Simulation summary

Crystal	Space group	System	measured	Functional	Result
V2RuAu	I4/mmm	-	-	r²SCAN	max. atomic moment 0.68 μ_B; volume magnetization μ0M 0.00 T; absolute spin polarisation at the Fermi level 0.00 %; FM stabilisation energy against the most favourable competing order -12.4 meV per magnetic atom
Pb5O4	P4/nmm	-	-	r2SCAN+rVV10	cell volume per atom 21.2 Å³/atom
RuAl2Si	Cmcm	-	-	r²SCAN	cell volume per atom 14.5 Å³/atom
Pd2O(SO4)	I-42d	-	-	r2SCAN+rVV10	magnetic moment per atom 0.00 μ_B/atom
Au3IrOF4	P21	-	-	r²SCAN	magnetic moment per atom 0.00 μ_B/atom
SrSc3As3	C2/m	compare: mixture	-	BEEF-vdW against the same mixture relaxed again	E(compound) − E(competing-phase mixture) in BEEF-vdW 31 meV/atom
MgSiO3	Cmme	-	-	r²SCAN	magnetic moment per atom 0.00 μ_B/atom
Zn3Ni2Al3S8	P-4	-	-	r²SCAN	density 3.66 g cm⁻³; signed distance to the hull of all other phases (positive above) 115 meV/atom; atomisation energy per atom 3.90 eV per atom; density of states at the Fermi level 0.46 per eV per atom
Sc3MoO6	R-3	-	-	r2SCAN+U	stabilization energy of the most stable spin configuration found, collinear or not, relative to the trial's own configuration 0.0 meV per magnetic atom; energy lowering due to spin noncollinearity with the structure frozen 0.0 meV per magnetic atom; energy gain of noncollinear order over the lowest collinear state 0.0 meV per magnetic atom; stabilisation energy of non-coplanar magnetic order with respect to the lowest-energy planar or collinear order 0.0 meV per magnetic atom; EFM − E_min (minimum over collinear and non-collinear orders) 2 meV per magnetic atom; magnetization allowing for noncollinear spins 0.00 T
YPtGe	I41md	-	-	r²SCAN	bulk modulus 123 GPa
Zn4HfN4	C2/m	-	-	r²SCAN	magnetic moment per atom 0.00 μ_B/atom
TlInAs2	Cmmm	start: HSE06	-	G0W0 from HSE06 with spin-orbit coupling	G0W0 class margin 0.41 eV; signed inversion gap at the G0W0 level (negative when bands are inverted) -0.41 eV; lasting inversion energy E_inv at the G_0W_0 level -0.41 eV
Ba2BiCoO5	P2_1/c	-	-	r2SCAN+U	ΔEf -2.09 eV per atom
FeScGeSe5	P-1	-	-	r2SCAN+rVV10	max. atomic moment 3.50 μ_B; volume magnetization μ0M 0.00 T; FM stabilisation energy against the most favourable competing order -101 meV per magnetic atom
ordered Ga0.5Al1.5O3	P321	-	-	r2SCAN+U	magnetic moment per atom 0.00 μ_B/atom
MnZr3N5	P2/m	-	-	r2SCAN+rVV10	max. atomic moment 3.09 μ_B; volume magnetization μ0M 0.00 T; FM stabilisation energy against the most favourable competing order -21 meV per magnetic atom
AgTeO3	R3	-	-	r2SCANh	calculated minimum direct band gap 2.81 eV; calculated Eg^SOC 2.39 eV; density 6.53 g cm⁻³; signed distance to the hull of all other phases (positive above) 114 meV/atom
NaAlSi5	Cmc2_1	-	-	LAK	cell volume per atom 20.3 Å³/atom
Pb2S	P4/nmm	-	-	PET-MAD, harmonic, on a structure that the potential relaxed and DFT didn't	lowest zone-center optical phonon frequency (MLIP, imaginary shown as negative) -1 cm-1; highest zone-centre mode wavenumber from an ML force field neglecting LO/TO splitting 236 cm-1; minimum phonon frequency over cell-doubling q-points with a machine-learned interatomic potential (negative values denote imaginary frequencies) -23 cm-1; wavenumber of the largest imaginary mode from a machine-learned force field (written as negative, 0 if absent) -23 cm-1; highest phonon frequency from a machine-learned interatomic potential 236 cm-1
SiO2	I-43m	-	-	r2SCAN+rVV10	magnetic moment per atom 0.00 μ_B/atom
(1 0 0)-oriented Fe2O3 surface	Cmc2_1	-	Fe2O3 (haematite, R-3c): mean surface energy = 1.357 J/m² (surface free energy in vacuo)	r2SCAN+U	surface formation energy 0.96 J/m2
TiP2Se6	Fdd2	(010) surface	-	r²SCAN	surface formation energy 0.16 J/m2
CaMnHf2Se6	P212121	-	-	r²SCAN	ΔEf -1.52 eV per atom
Ba2RuO6	P-3m1	-	-	r²SCAN	ΔEf -1.85 eV per atom